At the GGA-PBE level, intermetallic WAl3 in I4/mmm, no. 139 shows a N(E) within ~0.2 eV of EF of 0.659 states/eV per atom and a mean magnitude of the group velocity on the Fermi surface of 3.954 10⁵ m/s.
According to DFT-LDA, elemental selenium (Se) in C2/m, no. 12 (P = 4.5 GPa) (remark: doubtful) has a N(E) within ~0.2 eV of EF of 0.196 states/eV per atom.
According to GGA-PBE, Cu2Mn2AsSb in P4mm, no. 99 (remark: not the ground state) has a N(E) within ~0.2 eV of EF of 0.609 states/eV per atom, a spin polarisation of the electronic states near the Fermi level of -38.54 % and a maximum site-projected spin moment of 3.465 μB.
At the LDA (VWN) level, ZrMoTe4 in P-6m2 shows a N(E) within ~0.2 eV of EF of 0.345 states/eV per atom.
According to GGA-PBE, CsCl-type YZn (remark: doubtful) has a N(E) within ~0.2 eV of EF of 1.140 states/eV per atom and a mean magnitude of the group velocity on the Fermi surface of 3.027 10⁵ m/s.
At the SCAN level, intermetallic PtAu in R-3m, no. 166 shows a N(E) within ~0.2 eV of EF of 0.587 states/eV per atom and a mean magnitude of the group velocity on the Fermi surface of 6.598 10⁵ m/s.
According to DFT-LDA, the calcium vanadium arsenide CaV2As2 in P-3m1, no. 164 has a N(E) within ~0.2 eV of EF of 0.454 states/eV per atom.
According to r²SCAN, the titanium niobium oxide TiNbO4 in I-4m2, no. 119 (-1.6% [110] uniaxial strain) has a N(E) within ~0.2 eV of EF of 0.429 states/eV per atom, a spin polarisation of the electronic states near the Fermi level of 79.02 %, a maximum site-projected spin moment of 0.505 μB, an E(ε) − E(0) of 1.254 meV atom⁻¹ and an applied uniaxial stress (σ > 0 for tension) of -1.905 GPa.
At the DFT-LDA level, the titanium tantalum nitride TiTaN2 in P-6m2, no. 187 (P = 4 GPa) shows a N(E) within ~0.2 eV of EF of 0.420 states/eV per atom and a mean magnitude of the group velocity on the Fermi surface of 4.017 10⁵ m/s.
According to GGA-PBE, Ag6CSe in P-6m2, no. 187 has a N(E) within ~0.2 eV of EF of 0.281 states/eV per atom.
According to LAK, the lanthanum scandium titanium oxide La2ScTiO6 in P4/mmm, no. 123 (remark: doubtful) has a N(E) within ~0.2 eV of EF of 0.332 states/eV per atom, a spin polarisation of the electronic states near the Fermi level of 61.62 % and a maximum site-projected spin moment of 0.565 μB.
At the PW91 level, Ru2Rh in C2/c (+2.4% uniaxial strain along [001]) shows a N(E) within ~0.2 eV of EF of 0.899 states/eV per atom.
At the GGA-PBEsol level, the scandium titanium carbide ScTiC2 in R-3m, no. 166 (-1% [0001] uniaxial strain) shows a N(E) within ~0.2 eV of EF of 0.435 states/eV per atom, a mean magnitude of the group velocity on the Fermi surface of 5.645 10⁵ m/s, an E(ε) − E(0) of 0.987 meV atom⁻¹ and an applied uniaxial stress (σ > 0 for tension) of -2.559 GPa.
At the GGA-PBE level, the manganese nickel tin germanide Mn5NiSnGe in Amm2, no. 38 (-0.5% [001] uniaxial strain) shows a N(E) within ~0.2 eV of EF of 0.837 states/eV per atom, a spin polarisation of the electronic states near the Fermi level of 8.26 %, a maximum site-projected spin moment of 2.029 μB, an E(ε) − E(0) of 0.223 meV atom⁻¹ and an applied uniaxial stress (σ > 0 for tension) of -1.086 GPa.
According to LAK, the cobalt manganese arsenide CoMnAs2 in Pmn21, no. 31 (P = 8 GPa) has a N(E) within ~0.2 eV of EF of 0.391 states/eV per atom, a spin polarisation of the electronic states near the Fermi level of 19.26 % and a maximum site-projected spin moment of 3.114 μB.
At the rev-vdW-DF2 level, Mn2SSe in P4mm shows a N(E) within ~0.2 eV of EF of 0.609 states/eV per atom, a mean magnitude of the group velocity on the Fermi surface of 2.624 10⁵ m/s, a spin polarisation of the electronic states near the Fermi level of 0.06 % and a maximum site-projected spin moment of 1.404 μB.